{"compound": "Ag3CuZnBeSi2Se7S", "space_group": "P1", "system": "donors: 10, acceptors: 10, bias: 0.3", "method": "HSE06 with spin-orbit coupling, on the junction's k-mesh", "computed band gap of the junction material with spin-orbit coupling [eV]": 2.22}